DFT results

4H-silicon carbide, H-Sc pair (H_i–Sc_Si), 4H polytype, charge -2, Cs symmetry, local vibrational mode: the 2nd highest of 3 by r²SCAN → share of the mode's kinetic energy (on the defect's H) 0.92, share of the mode's kinetic energy (on a C 2.25 Å from the defect's H) 0.03, angle of the motion from the c axis (for the defect's H) 23 degrees
diamond cubic Si (space group Fd-3m), Ge on Si's site next to interstitial N, charge 0, Cs symmetry, local vibrational mode: the 3rd highest of 3 found about its light atoms, mostly of atoms other than the defect's N by r²SCAN (remark: further local modes may be missing; less sure, as it changed much in a smaller cell) → share of the mode's kinetic energy (on a Si 1.76 Å from the defect's N) 0.27, share of the mode's kinetic energy (on a Si 1.77 Å from the defect's N) 0.19, share of the mode's kinetic energy (on a Si 1.73 Å from the defect's N) 0.09
monoclinic HfO2 (space group P21/c), Nb on Hf's site next to interstitial N, charge +4, C1 symmetry, local vibrational mode: the 2nd highest of 2 by r²SCAN (remark: may lie within the host's longitudinal optical band) → share of the mode's kinetic energy (on the defect's N) 0.49, share of the mode's kinetic energy (on an O 1.40 Å from the defect's N) 0.18, share of the mode's kinetic energy (on a nearby O) 0.07, share of the mode's kinetic energy (on an O 1.44 Å from the defect's N) 0.05, share of the mode's kinetic energy (on an O 1.43 Å from the defect's N) 0.03
α-quartz silica, Li-C pair (Li_i–C_Si), charge +1, C2 symmetry, local vibrational mode: the 2nd highest of 3, in a phonon gap by r²SCAN → share of the mode's kinetic energy (on an O 1.43 Å from the defect's C, the higher in share of 2 such) 0.21, share of the mode's kinetic energy (on an O 1.36 Å from the defect's C, the higher in share of 2 such) 0.17, share of the mode's kinetic energy (on an O 1.43 Å from the defect's C, the lower in share of 2 such) 0.15, share of the mode's kinetic energy (on the defect's C) 0.13, share of the mode's kinetic energy (on an O 1.36 Å from the defect's C, the lower in share of 2 such) 0.12